| Crystal | Space group | Theory | Result |
|---|---|---|---|
| Ca4SnBiH | Cmcm | r2SCAN+rVV10 | mean Bader basin volume (Ca) 15.9 Å³; mean Bader basin volume (Sn) 57.8 Å³; mean Bader basin volume (Bi) 56.3 Å³; mean Bader basin volume (H) 12.9 Å³ |
| V5Mo | Cmmm | DFT (r2SCAN) | mean Bader basin volume (V) 12.7 Å³; mean Bader basin volume (Mo) 18.8 Å³ |
| CoIr2 | Immm | DFT (r2SCAN) | mean Bader basin volume (Co) 9.6 Å³; mean Bader basin volume (Ir) 15.0 Å³ |
| CaAl2SiO6 | Cc | DFT (r2SCAN) | mean Bader basin volume (Ca) 11.3 Å³; mean Bader basin volume (Al) 3.4 Å³; mean Bader basin volume (Si) 2.8 Å³; mean Bader basin volume (O) 14.1 Å³ |
| Cu2AgZn2 | P4/mbm | DFT (r2SCAN) | mean Bader basin volume (Cu) 12.9 Å³; mean Bader basin volume (Ag) 17.4 Å³; mean Bader basin volume (Zn) 12.6 Å³ |
| C7H11LaN10O6 | I2_12_12_1 | r2SCAN+rVV10 | mean Bader basin volume (La) 17.9 Å³; mean Bader basin volume (C) 8.1 Å³; mean Bader basin volume (O) 17.2 Å³; mean Bader basin volume (N) 13.6 Å³; mean Bader basin volume (H) 3.0 Å³ |
| Na2Mn2Si2O7 | P21/c | r2SCAN+U | mean Bader basin volume (Na) 8.9 Å³; mean Bader basin volume (Mn) 11.8 Å³; mean Bader basin volume (Si) 2.8 Å³; mean Bader basin volume (O) 17.0 Å³ |
| Li4Co2OF7 | Pc | r2SCAN+U | mean Bader basin volume (Li) 3.0 Å³; mean Bader basin volume (Co) 8.3 Å³; mean Bader basin volume (O) 14.7 Å³; mean Bader basin volume (F) 14.3 Å³ |